DFT results

When the reaction SiHCl3(g) → SiHCl2* + Cl* (dissociative adsorption; SiHCl2 goes to the C atom and Cl to the Si atom) at an atom of a step's edge and a top atom bonded to it (bare C and bare Si) on otherwise H-covered 4H-SiC(0001) with bilayer steps (2.62 nm² cell) is calculated with HSE06-D3(BJ)//r2SCAN+rVV10 (remark: not checked against measurements), the precursor-state adsorption energy before reaction (negative = bound) is -0.81 eV and the reaction energy with the separated reactants as the zero of energy, to the product is -2.96 eV.
We ran HSE06-D3(BJ)//r2SCAN+rVV10 on the reaction O-SiMe3* + H → O-SiMe2* + CH4 (ligand's removal by a hydrogen atom; following O-H* + SiMe3(NMe2) → O-SiMe3* + HNMe2; the grafted Si is bonded to one O of the surface) on OH-terminated α-cristobalite SiO2(101), 4.9 single SiOH/nm² (1.63 nm² simulation cell) (remark: not checked against measurements) and found that its precursor-state adsorption energy before reaction (negative = bound) is -0.01 eV, its reaction energy from separated reactants to separated products is -0.58 eV, its reaction energy from separated reactants to adsorbed products, before desorption is -0.76 eV and its desorption energy of the gaseous product is 0.18 eV.
We ran rev-vdW-DF2//r2SCAN+rVV10 on the etch step (*Ge)2(*GeH)GeH + HBr(g) → (*Ge)2GeHBr + *GeH2 (HBr breaking the Ge-Ge dimer bond) on germanium (100) surface in the 2×1 reconstruction with one hydrogen atom at each end of every dimer (lateral cell size: 1.28 nm²) (remark: not checked against measurements) and found that its adsorption energy of the pre-reaction complex (negative if exothermic) is -0.17 eV and its product energy minus the sum of the isolated reactant energies is -0.69 eV.
When the reaction Si2H6(g) + H* → SiH3* + SiH4(g) (exchange with a surface group; the two bonds swap partners) at a surface Ge atom next to Ge on hydrogen-passivated silicon (001) surface with 2×1 periodicity (2.36 nm² simulation cell) is calculated with HSE06-D3(BJ)//r2SCAN+rVV10 (remark: not checked against measurements), the precursor-state adsorption energy before reaction (negative = bound) is -0.52 eV, the reaction energy from separated reactants to separated products is -0.50 eV, the reaction energy from separated reactants to adsorbed products, before desorption is -0.81 eV and the desorption energy of the gaseous product is 0.31 eV.
We ran rev-vdW-DF2//r2SCAN+rVV10 on the reaction SiCl2(g) + H* → SiHCl2* (insertion in a surface bond) at a surface Si atom on H-covered Si(001)-2×1, strained by −1.5% in its plane (2.29 nm² cell) (remark: not checked against measurements) and found that its precursor-state adsorption energy before reaction (negative = bound) is -0.51 eV and its reaction energy with the separated reactants as the zero of energy, to the product is -1.72 eV.
When the etch step *Mg + *OH + HF(g) → *Mg-F + H2O(g) (HF turning OH into H2O; once the site has reacted with 1 HF) on MgO(100) (clean surface) (lateral cell size: 1.41 nm²) is calculated with RPBE//r2SCAN+rVV10 (remark: not checked against measurements), the adsorption energy of the pre-reaction complex (negative if exothermic) is -0.84 eV and the reaction energy from separated reactants to separated products is -0.48 eV.
When the reaction HfCl4 → HfCl3* + Cl* (dissociative adsorption) on clean W(110) (1.13 nm² simulation cell) is calculated with r2SCAN+rVV10 (remark: not checked against measurements), the precursor-state adsorption energy before reaction (negative = bound) is -3.09 eV, the reaction energy with the separated reactants as the zero of energy, to the product is -3.03 eV and the energy of the product at the best site found, relative to the separated reactants is -3.20 eV.
We ran r2SCAN+rVV10 on the reaction O-H* + HfCl4 → O-HfCl3* + HCl (first ligand exchange) on hydroxylated wurtzite ZnO(0001) surface with a bridging OH density of 5.6 nm⁻² (1.08 nm² simulation cell) (remark: not checked against measurements; a more strongly bound state lies off this path; the polar slab has an unscreened field) and found that its precursor-state adsorption energy before reaction (negative = bound) is -3.61 eV.
When the ligand transfer F* + Hhfac → hfac* + HF, which hands hfac to a top Ga atom (originally bonded to 3 F and 2 O) on (010) surface of fluorinated β-Ga2O3, 11.6 F atoms/nm² (in-plane supercell area: 1.37 nm2) is calculated with r2SCAN+rVV10 (remark: not checked against measurements; the surface is metastable, as it has a lower form), the adsorption energy of the unreacted molecule (negative = exothermic) is -1.50 eV, the reaction energy from the separated reactants to the separated products is -0.56 eV, the reaction energy from the separated reactants to the adsorbed products, before desorption is -1.49 eV, the product desorption energy is 0.93 eV and the reaction energy ΔE = E(separated products) − E(separated reactants), lowest-energy surface structure found is -0.73 eV.
When the etch step *Hf + *OH + HCl(g) → *Hf-Cl + H2O(g) (HCl turning OH into H2O; once the site has reacted with 1 HCl) on pristine monoclinic HfO2(-111) (in-plane supercell area: 1.31 nm2) is calculated with RPBE//r2SCAN+rVV10 (remark: not checked against measurements), the adsorption energy of the unreacted molecule (negative = exothermic) is 0.02 eV and the reaction energy from the separated reactants to the adsorbed products, before desorption is -0.18 eV.
When the reaction O-Zr(NMe2)3* + O3 → O-Zr(NMe2)2(NMeCH2-OOOH)* (oxidant's insertion; following O-H* + Zr(NMe2)4 → O-Zr(NMe2)3* + HNMe2; the grafted Zr is bonded to two O of the surface) on hydroxylated (-111) surface of monoclinic ZrO2, bearing 4.5 bridging OH groups per square nanometre (1.33 nm² simulation cell) is calculated with r2SCAN+rVV10 (remark: not checked against measurements; an electron probably moves on adsorption; the surface has already gained unpaired spins), the precursor-state adsorption energy before reaction (negative = bound) is -1.84 eV.
When the reaction NH3(g) + CH3* → NH2* + CH4(g) (exchange with a surface group; the molecule's H atom bonds to the surface group's C atom, and the rest of the molecule stays on the surface) at a surface Ga atom on otherwise clean GaN(10-10), strained by +3.0% in its plane (a neighbouring N bears H, 1.40 nm² cell) is calculated with RPBE//r2SCAN+rVV10 (remark: not checked against measurements), the precursor-state adsorption energy before reaction (negative = bound) is -0.93 eV, the reaction energy from separated reactants to separated products is 0.09 eV, the reaction energy from separated reactants to adsorbed products, before desorption is 0.26 eV and the desorption energy of the gaseous product is -0.16 eV.